DFT results

KBa4Nb3S12 (P-1) by r2SCAN meta-GGA -> shear modulus μ 9 GPa, modulus of elasticity in tension 23 GPa
RbBrF2 (R-3m) by r2SCAN+rVV10 -> shear modulus μ 11 GPa, modulus of elasticity in tension 29 GPa
fresnoite (Ba2TiSi2O8) by DFT (PBEsol) -> shear modulus μ 33 GPa, modulus of elasticity in tension 88 GPa; vs experimental value: shear modulus = 43.3 GPa (fresnoite, 298 K, isotropic average)
Co8Be3B6 (Cmmm), ISPIN = 1 by r2SCAN meta-GGA -> shear modulus μ 119 GPa, modulus of elasticity in tension 309 GPa
PrNi2Si2 (I4/mmm) by r2SCAN meta-GGA -> shear modulus μ 74 GPa, modulus of elasticity in tension 186 GPa
Ag7Sn (Fm-3m) by r2SCAN meta-GGA -> shear modulus μ 27 GPa, modulus of elasticity in tension 75 GPa
ScCuSn (F-43m) by r2SCAN meta-GGA -> shear modulus μ 62 GPa, modulus of elasticity in tension 152 GPa
CaHSeI (Ima2) by r2SCAN+rVV10 -> shear modulus μ 10.3 GPa, modulus of elasticity in tension 25.9 GPa
Li9Nb3Cd2 (P4/mmm) by DFT (PBEsol) -> shear modulus μ 17 GPa, modulus of elasticity in tension 44 GPa
YPd2Cd (Fm-3m) by r2SCAN meta-GGA -> shear modulus μ 26 GPa, modulus of elasticity in tension 72.1 GPa
CdZn(CO3)2 (P-3) by r2SCAN meta-GGA -> shear modulus μ 44.2 GPa, modulus of elasticity in tension 118 GPa
Fe4ZnB4 (P-4m2) by r2SCAN meta-GGA -> shear modulus μ 135.8 GPa, modulus of elasticity in tension 329 GPa
beta-MgH2 (Pa-3) by r2SCAN meta-GGA -> shear modulus μ 42 GPa, modulus of elasticity in tension 102 GPa
Bi2ThO4Te (P4/mmm) by r2SCAN meta-GGA -> shear modulus μ 37 GPa, modulus of elasticity in tension 99 GPa
PrPdSb (P63mc) by r2SCAN meta-GGA -> shear modulus μ 37 GPa, modulus of elasticity in tension 98 GPa
perovskite KCuF3 (I4/mcm) by r2SCAN+rVV10 -> shear modulus μ 34 GPa, modulus of elasticity in tension 87 GPa
Li2CeN2 (P-3m1) by r2SCAN meta-GGA -> shear modulus μ 67.9 GPa, modulus of elasticity in tension 171 GPa
La5Cu4P4O4Cl2 (I4/mmm) by r2SCAN meta-GGA -> shear modulus μ 44 GPa, modulus of elasticity in tension 112 GPa
cubic ZrO2 (Fm-3m) by r2SCAN+rVV10 -> shear modulus μ 117 GPa, modulus of elasticity in tension 306 GPa; vs experimental value: Young's modulus = 200 GPa (cubic, ceramic, 293 K); ZrO2 (monoclinic, P21/c): shear modulus = 96.3 GPa (polycrystal, 298 K)
LuSF (P213) by r2SCAN meta-GGA -> shear modulus μ 43 GPa, modulus of elasticity in tension 112 GPa
MoZnB (Cmcm) by r2SCAN meta-GGA -> shear modulus μ 93.5 GPa, modulus of elasticity in tension 241 GPa
Ba6HgSn3Ta2O18 (I4/m) by r2SCAN meta-GGA -> shear modulus μ 67 GPa, modulus of elasticity in tension 174 GPa
Cs2KAlP2 (Ibam) by r2SCAN+rVV10 -> shear modulus μ 12.7 GPa, modulus of elasticity in tension 31.5 GPa
SrTa2Cl12 (I-42d), ISPIN = 1 by r2SCAN+rVV10 -> shear modulus μ 3.2 GPa, modulus of elasticity in tension 8.3 GPa